RbLiMoO₄ [P31c]
functional: hybrid DFT (HSE06)
theoretical energy gap: 6.21 eV

B2 MnPd [Pm-3m], -3% isotropic strain within the (111) plane
functional: MS1
remark: not the ground state
magnetization M: 2.29 μB per atom